Computed values

amorphous SiO2 surface bearing 4.1 OH groups per nm², reaction [C2H3O2]* + Ru(acac)3 → acac* + [C2H3O2]Ru(acac)2 (Ru(acac)3 = tris(acetylacetonato)ruthenium) at a full inhibitor layer of acetic acid (bound by AcOH + OH* → C2H3O2* + H2O; 3.4 per nm²), less one molecule per cell,, lateral cell area 1.45 nm², under 10 Pa of gas | transition-state theory on optB88-vdW//r2SCAN+rVV10 (remark: not checked against measurements; crowded by its periodic images; one patch of a glass that a learned potential made; the slab has a lower form; with estimated vibrations) | log10 of the rate constant of the reaction from the adsorbed state in s⁻¹ (250 °C) -11.4